DFT results

Q: What does r2SCAN meta-GGA give for orthorhombic Mn$_2$ZnN (space group Cmcm, orthorhombic)?
A: The compression modulus is 102 GPa.

Task: estimate the r2SCAN meta-GGA result for orthorhombic LaYPdGa (space group Amm2, orthorhombic).
Answer: compression modulus 69 GPa

Task: estimate the r2SCAN meta-GGA result for orthorhombic Mg$_2$BN$_2$Cl (space group Pbca, orthorhombic).
Answer: compression modulus 78 GPa

Q: What does r2SCAN meta-GGA give for tetragonal Ca$_2$CoRu$_3$Ge$_4$ (space group P-4m2, tetragonal)?
A: The compression modulus is 107 GPa.

Task: estimate the r2SCAN meta-GGA result for rhombohedral Ca$_3$Y$_5$S$_8$ (space group R-3m, rhombohedral).
Answer: compression modulus 84 GPa

Task: estimate the r2SCAN meta-GGA result for triclinic Mg$_6$Ni (space group P-1, triclinic).
Answer: compression modulus 46 GPa

Task: estimate the r2SCAN meta-GGA result for trigonal Hf$_2$CoCuGe$_2$ (space group P3m1, trigonal).
Answer: compression modulus 155 GPa

Q: What does r²SCAN+U give for marokite (CaMn$_2$O$_4$)?
A: The compression modulus is 127 GPa.

Task: estimate the r2SCAN meta-GGA result for orthorhombic TmNiGe (space group Pnma, orthorhombic).
Answer: compression modulus 122 GPa

Task: estimate the r2SCAN meta-GGA result for cubic ordered Ga$_{0.875}$Al$_{0.125}$P (space group F-43m, cubic).
Answer: compression modulus 88 GPa

Task: estimate the r²SCAN+rVV10 result for rhombohedral Rb$_3$Sc$_2$Cl$_9$ (space group R-3c, rhombohedral).
Answer: compression modulus 20 GPa

Q: What does r²SCAN+U give for tetragonal NiGaCrO$_4$ (space group P4$_1$22, tetragonal)?
A: The compression modulus is 214 GPa.

Q: What does r²SCAN+rVV10 give for tetragonal CuMg$_2$GeSe$_4$ (space group I-42m, tetragonal)?
A: The compression modulus is 54 GPa.

Q: What does r2SCAN meta-GGA give for trigonal AgMgAlF$_6$ (space group P-31c, trigonal)?
A: The compression modulus is 60 GPa.

Q: What does r2SCAN meta-GGA give for Y2AgAu3 (space group P4mm)?
A: The compression modulus is 99 GPa.

Task: estimate the r2SCAN meta-GGA result for orthorhombic BaCaAuZn (space group Amm2, orthorhombic).
Answer: compression modulus 30 GPa